First-principles data

rVV10 predicts that Sc2ZrN2 (scandium zirconium nitride) in R-3m has a near-Fermi-level density of states (DOS, window half-width ≈ 0.2 eV) of 0.529 states/eV per atom, a Hill-averaged shear modulus G_H of 42.08 GPa, a VRH Young's modulus of 114.2 GPa, a C11 of 299.3 GPa, a C12 of 74.39 GPa and a C13 of 52.90 GPa.
rSCAN gives ScSe (scandium selenide) in P-6m2 a near-Fermi-level density of states (DOS, window half-width ≈ 0.2 eV) of 1.379 states/eV per atom, a ⟨v_F⟩ of 2.293 10⁵ m/s, an isotropically averaged Drude plasma energy of 3.688 eV, an in-plane Drude plasma frequency of 3.829 eV, a Drude ħω_p (c-axis component) of 3.386 eV and a direction-averaged ρλ of 10.56 10⁻¹⁶ Ω m².
DFT (PBEsol) predicts that NbMoSi (niobium molybdenum silicide) in Ima2 has a near-Fermi-level density of states (DOS, window half-width ≈ 0.2 eV) of 0.821 states/eV per atom, a Hill-averaged shear modulus G_H of 116.9 GPa, a VRH Young's modulus of 299.4 GPa, an isotropically averaged Drude plasma energy of 4.299 eV, a direction-averaged ρλ of 10.39 10⁻¹⁶ Ω m² and a polycrystalline Poisson's ratio ν (Hill average) of 0.281.
WC predicts that ZrRuAuZn intermetallic in Pmmm (lattice fixed to that of ZrRuRhZn) has a near-Fermi-level density of states (DOS, window half-width ≈ 0.2 eV) of 0.775 states/eV per atom and a ⟨v_F⟩ of 3.275 10⁵ m/s.
DFT-LDA gives Ti2Mo2N3 in I4/mmm a near-Fermi-level density of states (DOS, window half-width ≈ 0.2 eV) of 0.379 states/eV per atom.
HSE06 hybrid DFT predicts that VMo in Cmmm (on the lattice of VAl) has a near-Fermi-level density of states (DOS, window half-width ≈ 0.2 eV) of 0.707 states/eV per atom and a ⟨v_F⟩ of 6.414 10⁵ m/s.
DFT (PBEsol) gives YZrB4 (yttrium zirconium boride) in Immm a near-Fermi-level density of states (DOS, window half-width ≈ 0.2 eV) of 0.214 states/eV per atom, a Hill-averaged shear modulus G_H of 203.7 GPa, a VRH Young's modulus of 461.6 GPa, an isotropically averaged Drude plasma energy of 5.003 eV, a direction-averaged ρλ of 13.82 10⁻¹⁶ Ω m² and a polycrystalline Poisson's ratio ν (Hill average) of 0.133.
BEEF-vdW gives SnWS4 (tin tungsten sulfide) in P2/m a near-Fermi-level density of states (DOS, window half-width ≈ 0.2 eV) of 0.260 states/eV per atom.
optB88-vdW predicts that Pd2Ag2Zn intermetallic in I4/mmm has a near-Fermi-level density of states (DOS, window half-width ≈ 0.2 eV) of 0.248 states/eV per atom.
WC gives TiAl4 intermetallic in I4/mmm a near-Fermi-level density of states (DOS, window half-width ≈ 0.2 eV) of 0.495 states/eV per atom.
r2SCAN+rVV10 gives AuCoP in F-43m a near-Fermi-level density of states (DOS, window half-width ≈ 0.2 eV) of 0.382 states/eV per atom, a ⟨v_F⟩ of 6.914 10⁵ m/s, a degree of spin polarisation around E_F of 10.36 % and a largest single-site spin moment (m_max) of 1.550 μB.
MN15-L predicts that VO (vanadium oxide) in P-62m has a near-Fermi-level density of states (DOS, window half-width ≈ 0.2 eV) of 0.595 states/eV per atom, a degree of spin polarisation around E_F of 84.69 % and a largest single-site spin moment (m_max) of 1.486 μB.